* α-Al2O3 (space group R-3c), interstitial Pt, net spin 1 μB at charge -1 and 0 μB at charge -2, in a metastable form at charge -2: DD-r2SCAN (remark: one charge is never the lowest (negative U); such values missed their lab check) Franck–Condon relaxation energy in charge state -1 after a vertical transition from charge state -2 1.57 eV, Huang–Rhys factor on the q = -1 potential energy surface, starting from the q = -2 structure 48, ħΩ (charge -1, -1/-2 configuration coordinate) 26 meV, Franck–Condon relaxation energy in charge state -2 after a vertical transition from charge state -1 1.81 eV, Huang–Rhys factor on the q = -2 potential energy surface, starting from the q = -1 structure 36, ħΩ (charge -2, -1/-2 configuration coordinate) 44 meV